First-principles data

| formula | space group | method | result |
|---|---|---|---|
| ordered YMg0.2Zn0.8 | P4/mmm, tetragonal | DFT (r2SCAN) | yttrium 4d occupation number per atom 2.5; band center ε_4d − E_F of occupied Y states -1.60 eV; zinc 3d occupation number per atom 9.9; band center ε_3d − E_F of occupied Zn states -7.19 eV |
| CsAsF4 | P21 | DFT (r2SCAN) | fluorine 2p occupation number per atom 5.6; occupied F 2p band center relative to the valence band maximum -3.06 eV |
| PuLa3O8 | Cmcm, orthorhombic | r2SCAN+U | plutonium 5f occupation number per atom 4.7; occupied Pu 5f band center relative to the valence band maximum -1.98 eV; oxygen 2p occupation number per atom 4.6; occupied O 2p band center relative to the valence band maximum -1.85 eV |
| Al2In4Sr3 | Cm, monoclinic | DFT (r2SCAN) | indium 5s occupation number per atom 1.2; band center ε_5s − E_F of occupied In states -6.05 eV; indium 5p occupation number per atom 2.5; band center ε_5p − E_F of occupied In states -2.56 eV; aluminum 3p occupation number per atom 2.5; band center ε_3p − E_F of occupied Al states -2.61 eV |